Simulation summary

DFT (r2SCAN) predicts that monoclinic Pd10 Ta1 Zr1 (C2/m, No. 12) (remark: without LO-TO splitting) has a highest-frequency Γ mode without LO–TO splitting of 217 cm^-1. rev-vdW-DF2 predicts that 1T-hafnium diselenide (remark: without LO-TO splitting) has a highest-frequency Γ mode without LO–TO splitting of 224 cm^-1. PET-OMAD-S (machine-learned potential) predicts that cubic Mo1 Ru1 W2 (Fm-3m, No. 225) (remark: without LO-TO splitting) has a highest-frequency Γ mode without LO–TO splitting of 215 cm^-1. DFT (PBEsol) gives Sr3GeO5 (P-43m) (at 20 GPa) (remark: without LO-TO splitting) a highest-frequency Γ mode without LO–TO splitting of 843 cm^-1. DFT (PBEsol) predicts that CdTiSO6 (P312) (remark: without LO-TO splitting) has a highest-frequency Γ mode without LO–TO splitting of 741 cm^-1. DFT (r2SCAN) gives monoclinic Ba2 Cu3 O6 Sr1 (C2/m, No. 12) (biaxial ε∥ = +2.4%, (100) plane) (remark: without LO-TO splitting) a highest-frequency Γ mode without LO–TO splitting of 413 cm^-1. DFT (PBEsol) predicts that CoMn3Ni4 (P4/mmm) (+0.8% uniaxial strain along [110]) (remark: not the ground state; without LO-TO splitting) has a highest-frequency Γ mode without LO–TO splitting of 285 cm^-1. DFT (r2SCAN) predicts that Ba2HfS2Se2 (I4/mmm) (+1.2% biaxial strain in the (001) plane) (remark: without LO-TO splitting) has a highest-frequency Γ mode without LO–TO splitting of 318 cm^-1. DFT (PBEsol) gives Ti3VC2Si2 (P3m1) (remark: without LO-TO splitting) a highest-frequency Γ mode without LO–TO splitting of 664 cm^-1. DFT (LDA) predicts that MgTi2Sn (P4/mmm) (remark: without LO-TO splitting) has a highest-frequency Γ mode without LO–TO splitting of 307 cm^-1. DFT (PBEsol) gives Ag2CdGeSe2Te2 (Fmm2) (remark: without LO-TO splitting) a highest-frequency Γ mode without LO–TO splitting of 237 cm^-1. DFT (PBEsol) predicts that orthorhombic Co1 Zn1 Zr1 (Imma, No. 74) (remark: without LO-TO splitting) has a highest-frequency Γ mode without LO–TO splitting of 325 cm^-1. MACE-MPA-0 (machine-learned potential) gives orthorhombic Co2 Si2 Ta1 Ti1 (Amm2, No. 38) (remark: doubtful: it relaxed to a cell whose proportions differ from the given one's by over 8%; without LO-TO splitting) a highest-frequency Γ mode without LO–TO splitting of 372 cm^-1. DFT (PBEsol) gives AlGeP (P3m1) (remark: without LO-TO splitting) a highest-frequency Γ mode without LO–TO splitting of 432 cm^-1. SevenNet-0 (machine-learned potential) predicts that hexagonal titanium nitride (P-62m, No. 189) (keeping the TiO lattice) (remark: without LO-TO splitting) has a highest-frequency Γ mode without LO–TO splitting of 577 cm^-1. DFT (r2SCAN) gives orthorhombic Au1 Cu2 (Immm, No. 71) (remark: without LO-TO splitting) a highest-frequency Γ mode without LO–TO splitting of 200 cm^-1. DFT (PBEsol) predicts that cubic Ga1 Li3 (Fm-3m, No. 225) (external pressure of 3 GPa) (remark: without LO-TO splitting) has a highest-frequency Γ mode without LO–TO splitting of 424 cm^-1. PET-MAD-S 1.6 (machine-learned potential) gives monoclinic F5 Sr1 Zn1 (C2/c, No. 15) (remark: without LO-TO splitting) a highest-frequency Γ mode without LO–TO splitting of 580 cm^-1. HISS gives trigonal Au2 Ba1 Ga2 Sc1 (P-3m1, No. 164) (remark: without LO-TO splitting) a highest-frequency Γ mode without LO–TO splitting of 223 cm^-1. hybrid DFT (HSE06) gives tetragonal N2 S1 Ti2 (I4/mmm, No. 139) (remark: without LO-TO splitting) a highest-frequency Γ mode without LO–TO splitting of 662 cm^-1. SOGGA predicts that cubic Co2 Ga1 Zn1 (Fm-3m, No. 225) (remark: without LO-TO splitting) has a highest-frequency Γ mode without LO–TO splitting of 274 cm^-1. DFT (r2SCAN) gives tetragonal Ba1 Cu2 Mg2 (I4/mmm, No. 139) (remark: without LO-TO splitting) a highest-frequency Γ mode without LO–TO splitting of 244 cm^-1. DFT (r2SCAN) predicts that tetragonal Fe2 Pd1 Pt1 (P4/mmm, No. 123) (biaxial ε∥ = +2.4%, (001) plane) (remark: without LO-TO splitting) has a highest-frequency Γ mode without LO–TO splitting of 239 cm^-1. DFT (r2SCAN) predicts that cubic Bi4 Gd4 Pd3 Pt1 (P-43m, No. 215) (remark: without LO-TO splitting) has a highest-frequency Γ mode without LO–TO splitting of 140 cm^-1.